Computed values

crystal, space group, system, theory, remark, result
monoclinic hafnium(IV) oxide, P2₁/c, "barium–fluorine complex (Ba_{Hf}–F_{O}), on the O site with 3 Hf neighbours at a mean 2.08 Å, net spin 1 μB at charge +2 and 0 μB at charge +1", DD-r2SCAN, the host also self-traps holes; such values missed their lab check, vertical photoionization energy for hole emission from charge state +2 2.55 eV
ordered Hf₀.₅Zr₀.₅O₂, Pc, "zinc-for-hafnium substitution, net spin 1 μB at charge -1 and 0 μB at charge -2", HSE06, one charge is never the lowest (negative U); the host also self-traps holes; such energies were too low in their lab check, vertical photoionization energy for hole emission from charge state -1 2.42 eV